crystal; case; theory; remark; result
substitutional S on the Sc site at the Al3Sc(111)/Ti(0001) coincidence interface; solute coverage 1 atom per 0.87 nm², 1:4 coincidence cell, 0° rotation, Ti strained -1.6% and -1.6%; RPBE; "not checked against measurements; an idealized interface, with no sites tried inside the Ti"; segregation energy from a substitutional site in bulk Al3Sc (negative if bound) (most stable site) -2.31 eV
Al-site P at the Σ11 (113) symmetric grain boundary ([1-10] tilt axis) of L12-type Al3Sc; solute on the roomiest Al site, 1.11 nm² of boundary per solute atom; r2SCAN; not checked against measurements; segregation energy from a substitutional site in bulk Al3Sc (negative if bound) -0.28 eV